DFT results

* ferroelectric orthorhombic hafnium(IV) oxide, O(i)-Si(Hf) pair, charge -1, spin 1/2, about C1 symmetry, nucleus: O with 1 Si at 1.77 Å and 2 Hf at 2.15 to 2.34 Å, 2.48 Å from the atom with the most spin: r2SCAN on HSE06 geometries (remark: this charge is never the stable one; the electron may be partly the host's own) ¹⁷O quadrupolar coupling constant CQ -4.03 MHz, net unpaired spin inside the atomic Voronoi polyhedron 0.041 electrons
* α-aluminum(III) oxide, C(O)-C(Al) pair, charge 0, spin 1/2, about C1 symmetry, nucleus: O with 1 C at 1.36 Å and 3 Al at 1.93 to 2.23 Å, 2.36 Å from the atom with the most spin: r2SCAN on HSE06 geometries ¹⁷O quadrupolar coupling constant CQ -8.69 MHz, net unpaired spin inside the atomic Voronoi polyhedron 0.023 electrons